Simulation summary

Q: What does HSEsol give for CuAgGeS3 in Cm (-0.75% (001) biaxial strain)?
A: The calculated smallest direct gap is 0.626 eV.

Q: What does HSE06 give for InAlPSb in Pmmm?
A: The calculated band gap is 0.0 eV.